First-principles data

Task: estimate the HSE06 hybrid DFT result for Cd5ZnS5Te (space group P3m1).
Answer: computed widest gap near the Fermi level 0.595 eV and computed gap between filled and empty levels 0.595 eV

Q: What does HSE06 hybrid DFT give for the neutral selenium self-interstitial in CdHg5Se2Te4 (space group Cm) (36-atom simulation cell)?
A: The computed widest gap near the Fermi level is 0.339 eV and the computed gap between filled and empty levels is 0.339 eV.

Task: estimate the r2SCAN meta-GGA result for Mn substituting for Ir in IrNi6Cu (space group P4/mmm) (1 in 4).
Answer: density of states within about 0.4 eV of the Fermi level 0.966 states/eV per atom, spin polarisation near the Fermi level -52.84 %, net spin moment of the cell 23.12 μB and largest spin moment on one atom 3.740 μB

Task: estimate the r2SCAN meta-GGA result for the (010) CaNbBi2O8 surface (space group Cmmm) (10.7 Å thin film).
Answer: surface energy 0.6 J/m2